r²SCAN+D3(BJ) run on W3NbS7Se in P3m1 finished: density of states within about 0.4 eV of the Fermi level = 0.186 states/eV per atom
PBE+rVV10L run on L12 NiPt3 in Pm-3m, -1.2% biaxial strain in the (110) plane finished: density of states within about 0.4 eV of the Fermi level = 1.447 states/eV per atom, largest spin moment on one atom = 0.841 μB
DFT (PBE) run on Fe3PtPdNi in Amm2, +1.6% uniaxial deformation along [100], cell otherwise fixed finished: density of states within about 0.4 eV of the Fermi level = 0.807 states/eV per atom, spin polarisation near the Fermi level = -54.66 %, largest spin moment on one atom = 2.941 μB, energy relative to the unstrained cell = 3.074 meV/atom, uniaxial stress, positive in tension = 4.920 GPa
DFT (LDA) run on W2TiRuO8 in Pm finished: density of states within about 0.4 eV of the Fermi level = 0.431 states/eV per atom
DFT (PBEsol) run on Rh5B4 in P63/mmc, -1.5% uniaxial strain along [11-20], other dimensions held (remark: doubtful) finished: density of states within about 0.4 eV of the Fermi level = 0.321 states/eV per atom
PBE+D3(BJ) run on NbPCl in P-6m2, in the unit cell of NbPBr finished: density of states within about 0.4 eV of the Fermi level = 0.739 states/eV per atom
DFT (PBEsol) run on LiCo2S2O2 in Cm (remark: doubtful) finished: density of states within about 0.4 eV of the Fermi level = 0.575 states/eV per atom
rVV10 run on Ti3NbO8 in P2/m (remark: doubtful) finished: density of states within about 0.4 eV of the Fermi level = 0.343 states/eV per atom
DFT (LDA) run on Sr2ZrRuO6 in P4/mbm finished: density of states within about 0.4 eV of the Fermi level = 0.364 states/eV per atom
PBE+D3 run on PbLa2Cu2O6 in I4/mmm finished: density of states within about 0.4 eV of the Fermi level = 0.188 states/eV per atom
SCAN run on VSeTe in P3m1 finished: density of states within about 0.4 eV of the Fermi level = 0.331 states/eV per atom, spin polarisation near the Fermi level = 1.46 %, largest spin moment on one atom = 1.261 μB
DFT (PBE) run on W2SeO9 in Cmmm (remark: doubtful) finished: density of states within about 0.4 eV of the Fermi level = 0.205 states/eV per atom